Calculated properties

Compound & Symmetry & Method & Remark & Magnetic moment [μB per atom] & lab value \\
\hline
Ti2BS & P63/mmc & DFT (PBE) & - & 0.0 & - \\
manganese iron oxide (Mn2Fe6O11) & P1 & r2SCAN+U & - & 0.0 & - \\
strontium magnesium hydride (Sr2MgH6) & P-3m1 & r2SCANh & - & 0.0 & - \\
ZnBe2N2 & P-4m2 & r2SCANh & - & 0.0 & - \\
MnRuOs3 intermetallic & Cmcm & DFT (r2SCAN) & - & 0.0 & - \\
Y8C4I5 & P2/m & r2SCAN+rVV10 & - & 0.0 & - \\
KLaO2 & Fd-3m & DFT (r2SCAN) & - & 0.0 & - \\
vanadium chromium phosphide (V2CrP3) & P6_322 & DFT (PBEsol) & - & 0.0 & - \\
silver magnesium fluoride (AgMgF3) & R-3c & DFT (r2SCAN) & - & 0.0 & - \\
Pt2CuAl intermetallic & Cmmm & DFT (r2SCAN) & - & 0.0 & - \\
lutetium yttrium actinium sulfide (LuYAc2S6) & P2_1/c & DFT (r2SCAN) & - & 0.0 & - \\
RbPb & I41/acd & r2SCAN+rVV10 & - & 0.0 & - \\
Mn3In & P63/mmc & DFT (r2SCAN) & - & 1.0 & Mn3In (gamma-brass (D8_2) type, I-43m): saturation moment per atom = 0.038 μB (77 K) \\
cesium chromium fluoride (CsCrF3) & I4/mcm & r2SCAN+U & - & 0.0 & - \\
FeN (iron mononitride) & P6_3mc & DFT (r2SCAN) & - & 0.0 & - \\
ErCl3 (erbium chloride) & P6_3/m & DFT (r2SCAN) & 4f moments left out & 0.0 & - \\
Th2OCl & P-3m1 & r2SCAN+rVV10 & the magnetic order is undecided & 0.1 & - \\
YNiPt2 intermetallic & P6_3/mmc & DFT (r2SCAN) & - & 0.2 & - \\
Na3PO4 (trisodium phosphate) & I-42d & DFT (r2SCAN) & - & 0.0 & - \\
yttrium titanium germanide (YTiGe3) & P6_3/mmc & optB86b-vdW & - & 0.0 & - \\
K2YIO6 & Fm-3m & DFT (PBE) & - & 0.0 & - \\
TaPO2N2 & C2/c & r2SCAN+rVV10 & - & 0.0 & - \\
RaLaCoTiO6 & R-3 & r2SCAN+U & - & 0.0 & - \\
mikasaite (iron(III) sulfate) & - & r2SCAN+U & - & 0.0 & - \\